Calculated properties

[SbCl6]- in aqueous media, S = 0 state in an octahedral environment
functional: B3LYP-D4/C-PCM with no outer waters
E_ZPE: 18.0 kJ mol⁻¹
harmonic wavenumber of the Sb–ligand breathing mode (symmetric stretch): 302 cm-1
CN of Sb: 6

Fe(CN)6³⁻ ion in water solution, octahedral, doublet, ligand bound by 6 C; ligand, in any protonation state: cyanide
functional: B3LYP-D4/C-PCM with no outer waters
remark: a species' energy may be somewhat high, as it was relaxed in another filling of its open shell
E_ZPE: 128.9 kJ mol⁻¹
CN of Fe: 6

[NbF7]2- (solvent: water), capped trigonal prismatic, singlet
functional: B3LYP-D4/C-PCM with no outer waters
E_ZPE: 36.7 kJ mol⁻¹
harmonic wavenumber of the Nb–ligand breathing mode (symmetric stretch): 596 cm-1
CN of Nb: 7

InF6³⁻ ion in water solution, S = 0 state in an octahedral environment
functional: B3LYP-D4/C-PCM with no outer waters
E_ZPE: 22.5 kJ mol⁻¹
harmonic wavenumber of the In–ligand breathing mode (symmetric stretch): 437 cm-1
CN of In: 6